{"compound": "C36H34CoN2O6", "space_group": "P-1", "method": "HSE06 hybrid DFT", "calculated minimum vertical gap between the valence and conduction bands [eV]": 2.84}
{"compound": "gadolinium scandium oxide GdScO3", "space_group": "R-3", "method": "r2SCAN meta-GGA", "elastic modulus c15 [GPa]": 16.7}